DFT results

trigonal Al5AsGaP5 (space group P3m1, trigonal)
functional: hybrid DFT (HSE06)
unit-cell parameter a: 3.891 angstrom
lattice parameter c: 19.06 angstrom
calculated density: 2.886 g/cc
mean nearest-neighbour distance: 2.373 angstrom
d_min(Ga–first shell): 2.377 angstrom
longest Ga bond length in the first coordination shell: 2.452 angstrom

trigonal Co3Mn5Ta3Zn (space group P3m1, trigonal)
functional: AM05
density of electronic states g(E) within roughly 0.4 eV on either side of the Fermi level: 1.159 states/eV per atom
degree of spin polarisation around EF: -2.10 %
largest local magnetic moment (spin contribution): 0.477 μ_B